Simulation summary

## Th<sub>2</sub>ZnP<sub>2</sub>O<sub>2</sub> (space group P-4m2, tetragonal)
r²SCAN+rVV10 results
calculated band-gap energy: 0.33 eV